Calculated properties

1. CuMg(SeO3)2 [C2/m]: r2SCAN shifted to the HSE06 gap RI at 589 nm (43° from the c axis) 1.73, refractive index for 589 nm light polarised at an angle of 46° to the a-axis 1.92, RI at 589 nm (along b) 2.00
2. Tb3Si2S8I [C2/c, no. 15]: r2SCAN shifted to the HSE06 gap RI at 589 nm (42° from the c axis) 2.57, RI at 589 nm (along b) 2.58, refractive index for 589 nm light polarised at an angle of 32° to the a-axis 2.59
3. (C10H6)(C8H4N2) [P-1]: r2SCAN+rVV10 shifted to the HSE06 gap refractive index for 589 nm light polarised at an angle of 35° to the a-axis 1.54, index of refraction at 589 nm along a principal axis tilted 52° from b 1.82, RI at 589 nm (30° from the c axis) 2.49
4. RbC6HO4Cl2·2H2O [P21/c, no. 14]: r2SCAN+rVV10 shifted to the HSE06 gap RI at 589 nm (52° from the c axis) 1.89, refractive index for 589 nm light polarised at an angle of 26° to the a-axis 2.35, RI at 589 nm (along b) 2.81